β-Si3N4(0001) (NH2: 6.0 nm⁻², NH: 6.0 nm⁻²), etch step (*N)2(*NH)Si(OH) + H2O(g) + H2O(g) → (*N)(*NH)Si(OH)2 + *NH + H2O(g) (H2O breaking the Si-N back bond (to *N), with a second H2O as the proton's relay), simulation cell of 1.50 nm²; HSE06-D3(BJ)//r²SCAN+rVV10; theoretical pre-reaction bandgap of the thin slab with surface states: 4.39 eV; position of the slab's highest filled level prior to reaction, with the vacuum level set to zero: -5.08 eV; vacuum-aligned LUMO level of the starting slab: -0.69 eV; theoretical electronic band gap of the thin slab model at the end of the step, including surface states, with any evolved gas removed: 4.12 eV; slab HOMO energy vs. vacuum after reaction, with any gas-phase product removed: -4.86 eV; E_LUMO of the reacted slab (E_vac = 0, any gas product removed): -0.74 eV
α-quartz SiO2(0001) with 9.7 geminal silanols per nm², etch step (*O)SiF3 + CH2F2(g) → *OCH2F + SiF4(g) (CH2F2 breaking the last Si-O back bond; once the site has reacted with 1 HF), 1.44 nm² cell; HSE06-D3(BJ)//r²SCAN+rVV10; theoretical pre-reaction bandgap of the thin slab with surface states: 7.45 eV; position of the slab's highest filled level prior to reaction, with the vacuum level set to zero: -9.12 eV; vacuum-aligned LUMO level of the starting slab: -1.67 eV; theoretical electronic band gap of the thin slab model at the end of the step, including surface states, with any evolved gas removed: 7.47 eV; slab HOMO energy vs. vacuum after reaction, with any gas-phase product removed: -8.96 eV; E_LUMO of the reacted slab (E_vac = 0, any gas product removed): -1.50 eV
F/Si0.5Ge0.5(100)-(2×1) at a coverage of one F on each dimer atom, etch step (*Ge)(*Si)(*SiF)GeF + F2(g) → (*Ge)(*Si)GeF2 + *SiF2 (F2 breaking the Ge-Si dimer bond), initial d(Ge–F) = 1.75 Å, d(Ge–Si) = 2.40 and 2.47 Å, d(Ge–Ge) = 2.44 Å at the reacting Ge, cleaved bond 2.47 Å, cell area 1.22 nm²; HSE06-D3(BJ)//r²SCAN+rVV10 (remark: its k-points omit Γ, so the gap may be too wide; one random arrangement of the alloy); theoretical pre-reaction bandgap of the thin slab with surface states: 1.82 eV; position of the slab's highest filled level prior to reaction, with the vacuum level set to zero: -7.38 eV; vacuum-aligned LUMO level of the starting slab: -5.55 eV; theoretical electronic band gap of the thin slab model at the end of the step, including surface states, with any evolved gas removed: 1.91 eV; slab HOMO energy vs. vacuum after reaction, with any gas-phase product removed: -7.36 eV; E_LUMO of the reacted slab (E_vac = 0, any gas product removed): -5.45 eV
(111)-oriented germanium in which every top surface atom carries one H atom, etch step (*Ge)Ge(OH)3 + HCl(g) → *GeH + GeCl(OH)3(g) (HCl breaking the last Ge-Ge back bond), simulation cell of 1.25 nm²; r²SCAN+rVV10 (remark: its k-points omit Γ, so the gap may be too wide); theoretical pre-reaction bandgap of the thin slab with surface states: 1.49 eV; theoretical thin-slab band gap including surface states at the transition state: 1.49 eV; theoretical electronic band gap of the thin slab model at the end of the step, including surface states, with any evolved gas removed: 1.49 eV
chlorinated α-Al2O3(0001) (terminal Cl: 5.1 nm⁻², bridging OH: 5.1 nm⁻²), etch step *AlCl + HCl(g) → *AlCl-Cl + H (on 1 O) (HCl splitting its H-Cl bond), simulation cell of 1.37 nm²; HSE06-D3(BJ)//r²SCAN+rVV10; theoretical pre-reaction bandgap of the thin slab with surface states: 6.88 eV; position of the slab's highest filled level prior to reaction, with the vacuum level set to zero: -9.46 eV; vacuum-aligned LUMO level of the starting slab: -2.58 eV; theoretical thin-slab band gap including surface states at the transition state: 6.50 eV; theoretical electronic band gap of the product-adsorbed thin slab, with surface states included: 6.35 eV
Si(100)-(2×1) with a monolayer of hydrogen (one H on every dimerized Si), reaction Si-H* + AlMe2Cl → Si-Me* + AlHMeCl (ligand's swap with surface hydrogen), in-plane supercell area of 1.18 nm²; HSE06-D3(BJ)//r²SCAN+rVV10 (remark: its k-points omit Γ, so the gap may be too wide); theoretical pre-reaction bandgap of the thin slab with surface states included: 2.12 eV; ε_HOMO of the starting slab relative to the vacuum level: -5.50 eV; E_LUMO − E_vac of the slab before reaction: -3.38 eV; theoretical band gap of the thin slab at the transition state (surface states included): 2.08 eV; theoretical gap between the highest occupied and lowest unoccupied levels of the reacted thin slab (surface states included, any gaseous product removed): 2.11 eV; slab HOMO energy vs. vacuum after reaction (any gas-phase product removed): -5.33 eV